According to HSE, the (10-10) face of trigonal MgYAl4 in P-3m1 (d_slab = 4.8 Å) has a work function of 3.55 eV.
At the GGA-PBEsol level, the (110) surface of Cu3BiS4 in Pmn21 (9.9 Å film) shows a work function of 4.92 eV.
According to GGA-PBEsol, the (110) face of monoclinic ScAg8Zn2 in C2/m (d_slab = 7.9 Å) has a work function of 4.41 eV.
At the GGA-PBEsol level, a (010)-oriented film of Ca2PtP (ca. 9 Å thick, in the ordered crystal's own setting, outermost Ca sites occupied by Ba) shows a work function of 2.50 eV.